DFT results

| formula | system | theory | remark | E_seg relative to a substitutional site in bulk MoSi2 (negative if bound) [eV] |
|---|---|---|---|---|
| Sb substituting for Si at the (211) twin boundary in C11b MoSi2 | substituting for Si 2.0 Å from the boundary plane, one solute atom per 0.85 nm² | DFT (r2SCAN) | not checked against measurements | 0.10 |